1. aluminum replacing one host atom in the outermost plane of the rhodium (110) surface: rev-vdW-DF2 (remark: this method missed its lab check on pure metals; reference state: run without spin, though it may be magnetic) seg. energy (ref. like site at depth 5.2 Å, negative favors this site) -0.49 eV
2. antipolar orthorhombic (Pbca) ZrO2 with Al on 6.25% of the cation sites and compensating vacancies on 1.56% of the O sites, clamped to the polar phase's (111) plane at -2% biaxial strain, in its own lowest orientation, one quasi-random Zr30Al2O63 cell: r²SCAN+rVV10 effective coordination number (ECN) of Al 4.9, mean Al bond length 1.895 angstrom, effective coordination number (ECN) of Zr 6.7, mean Zr bond length 2.135 angstrom, effective coordination number (ECN) of O 3.3, mean O bond length 2.115 angstrom